[transition-state theory on rev-vdW-DF2//r2SCAN+rVV10] Re(0001) at a terrace loading of 1.0 F/nm², etch step *ReF2 + *F → ReF3(g) (the Re is an adatom, and takes F from the terrace), 1.05 nm² surface cell (remark: not checked against measurements; the products lie above the transition state): log10 of the rate constant for crossing the barrier (in s⁻¹) at 25 °C = 4.0, log10 of the rate constant for crossing the barrier (in s⁻¹) at 250 °C = 7.9, log10 of the rate constant for crossing the barrier (in s⁻¹) at 600 °C = 10.0
[r2SCAN ΔSCF on r2SCAN+rVV10 geometries] bare Ir(111), O atom (bonded to Ru) of intact adsorbed RuO4, coverage 0.98 per nm² (remark: its lab check passed, but had no case like this; at best metastable, as a reacted form is lower): O 1s binding energy (referenced to the Fermi level, calibrated to one measured line) = 529.11 eV
[ωB97X-D3(BJ)] gaseous GeMe3, name: trimethylgermanium: Hirshfeld atomic charge of Ge = 0.28 e, Hirshfeld charge per methyl ligand = -0.09 e, Hirshfeld spin population ρ_spin(Ge) = 0.74, sum of Hirshfeld atomic spin populations within each CH3 ligand = 0.09
[CCSD(T)//ωB97X-D3(BJ)] gaseous SiFBr2, name: dibromofluorosilyl radical (remark: not checked against measurements): vertical ionisation energy (VIE) = 9.09 eV, E(neutral) − E(anion) with both at the neutral equilibrium geometry = 2.01 eV, adiabatic electron affinity = 2.98 eV, vertical electron detachment energy of the anion = 3.76 eV